DFT results

amorphous-phase InGaZnO4, O atom (neighbours Zn at 1.87 Å (which has 4 O), Zn at 1.93 Å (5 O), Ga at 1.95 Å (5 O); 2.6 Å from the defect) at interstitial H (charge -1; as H on metal; nearest metals Ga at 1.8 Å, In at 1.9 Å, Ga at 2.7 Å, Zn at 3.0 Å and In at 3.1 Å)
functional: LAK on r²SCAN geometries
remark: such values missed their lab check; a learned potential made the glass; usually not the lowest form at this charge
¹⁷O NMR quadrupolar coupling parameter C_Q: 1.43 MHz
asymmetry ηQ of the quadrupole coupling tensor: 0.77